DFT results

formula, space group, theory, result
tetragonal B2InIr5Mg2, "P4/mbm, #127", r2SCAN, reflectance (450 nm) 46 %; reflectance (550 nm) 46 %; reflectance (633 nm) 46 %; reflectance (650 nm) 46 %
orthorhombic Ga9Mn2Sc3, "Immm, #71", r2SCAN, states at the Fermi level per eV per atom of its element (Sc 3d) 0.55; states at the Fermi level per eV per atom of its element (Mn 3d) 0.61; states at the Fermi level per eV per atom of its element (Ga 4s) 0.019; states at the Fermi level per eV per atom of its element (Ga 4p) 0.14
monoclinic La2MgMoO6, "P2_1/c, #14", HSE06, calculated least direct gap 1.90 eV
monoclinic Cs8Fe2O7, "P2_1/c, #14", r²SCAN+U, elastic constant (C44) 12.4 GPa; elastic constant (C55) 18.5 GPa; elastic constant (C66) 9.0 GPa; elastic constant (C15) 1.3 GPa; elastic constant (C25) 0.2 GPa; elastic constant (C35) 8.9 GPa
SrZnAsO, P-3m1, r2SCAN, mean Bader basin volume (Sr) 18.0 Å³; mean Bader basin volume (Zn) 15.0 Å³; mean Bader basin volume (As) 27.9 Å³; mean Bader basin volume (O) 17.7 Å³
orthorhombic MnMo5, "Cmmm, #65", r2SCAN, mean spins with what they induce (Mn) 2.23 μB
monoclinic I4N2Rb5, "P2/m, #10", r²SCAN+rVV10, net moment 0.09 μB per atom
orthorhombic Pd5Si3Sr2, "Ibam, #72", r2SCAN, mean Bader charge (Sr) 1.42 e; mean Bader charge (Pd) -0.84 e; mean Bader charge (Si) 0.45 e
orthorhombic AlB2FeMn, "Amm2, #38", r2SCAN, plasma frequency 2.47 eV; rms Fermi velocity 3.00 ×10⁵ m/s; resistivity times mean free path 25.7 ×10⁻¹⁶ Ω m²; lowest plasma frequency 2.05 eV; highest plasma frequency 2.80 eV; resistivity times mean free path along best axis 20.3 ×10⁻¹⁶ Ω m²
tetragonal Ga2IrTi3, "P4/mmm, #123", r2SCAN, interband ε2 (3 eV) 15; interband ε2 (5 eV) 10
orthorhombic CaCuIr, "Imma, #74", r2SCAN, bulk modulus 122 GPa
orthorhombic FeGeIrMn, "Pmn2_1, #31", r2SCAN, field gradient Vzz (Ge) 1.15 ×10²¹ V/m²; field gradient's asymmetry (Ge) 0.68; quadrupole coupling size (Ge) 5.45 MHz; highest NQR line (Ge) 0.873 MHz